Computed values

compound  space group  theory  DOS within ~0.2 eV of E_F [states/eV per atom]
MoReTe4  P-6m2  DFT-LDA  0.639